Simulation summary

Calculations on dolomite-type BaTi(BO3)2 with MPB, on r2SCAN with the gap of HSE06 yield a shortest anomalous-dispersion wavelength λ_min of a waveguide of 714 nm.

Calculations on Sr3Cr2Si3O12 [Ia-3d, No. 230] with r2SCAN+U yield a ρ_calc of 4.58 g/cm³ and a signed distance to the hull of all other phases (positive above) of 42 meV per atom.